Calculated properties

## bare Ru(10-10), recoil ejection of Ru from the surface, kick 50° from the outward normal at a random open azimuth to the Ru atom, which has 8 Ru-Ru bonds to the surface and is outermost, 0.92 nm² cell at 0 K
DFT (r2SCAN) results
average Ru-Ru bond length to the surface before the kick: 2.63 angstrom
initial Bader charge of the Ru recoil atom: -0.05 e
average net atomic charge (Bader) per Ru atom bonded to it before the recoil is applied: -0.01 e